Calculated properties

4H-SiC, B_{Si}, 4H, hex. Si site, net charge -1, 1E+20 defects/cc, excl. free-carrier scattering, orientation avg. / PBEsol (partly with r²SCAN force constants) + T-matrix and Boltzmann transport (remark: the same calculation in r2SCAN missed its lab check on dopants that give free carriers; the defect's scattering is probably a little low) / κ_L at 200 K: 711 W/m·K / κ_L at 400 K: 235 W/m·K / κ_L at 600 K: 141 W/m·K